Simulation summary

crystal & space group & functional & result \\
\hline
NiPdSn$_{2}$Ti$_{2}$ & Pm & DFT (r2SCAN) & distance between the nearest titanium and nickel atoms 2.51 angstrom; distance between the nearest nickel and tin atoms 2.55 angstrom; distance between the nearest titanium and palladium atoms 2.62 angstrom \\
Ho$_{6}$NpO$_{12}$ & R$\bar{3}$ & DFT (r2SCAN) & size of the spin moment μ$_{S}$ per neptunium atom with spin-orbit interaction, neglecting 4f moments 0.97 μ_B; net spin magnetic moment with spin-orbit coupling, excluding 4f moments 0.93 μB per formula unit \\